Computed values

Q: What does r²SCAN+rVV10 give for ordered GeS0.5Se0.5 (space group Pmn21, orthorhombic) (biaxially strained by +1.6% in the (010) plane) (remark: doubtful)?
A: The electron effective mass is 0.31 electron masses.

Task: estimate the rMGGAC result for Li2ZnSiSe2Te2 (space group C2, monoclinic).
Answer: electron effective mass 0.33 electron masses

Task: estimate the r2SCAN meta-GGA result for Zn3Ga2Se6 (space group R3, rhombohedral) (+2% equibiaxial strain in (10-10), other strain components zero).
Answer: electron effective mass 0.17 electron masses

Task: estimate the optB88-vdW result for ordered Ga0.5Al0.5P (space group R3m, rhombohedral).
Answer: electron effective mass 0.35 electron masses

Q: What does SCAN+rVV10 give for Sr6TeS4Se (space group C2/m, monoclinic) (at p = 0.5 GPa) (remark: doubtful)?
A: The electron effective mass is 0.40 electron masses.

Task: estimate the rev-vdW-DF2 result for SnO (space group Pmn21) (+3.6% shear strain between [001] and [010]) (remark: doubtful: the differences between the cells may be largely numerical noise or rounding).
Answer: electron effective mass 0.34 electron masses

Q: What does MVS give for SrAgAsS4 (space group I-4)?
A: The electron effective mass is 3.98 electron masses.

Task: estimate the mBJ result for ScBiO3 (space group C2/m, monoclinic).
Answer: electron effective mass 1.48 electron masses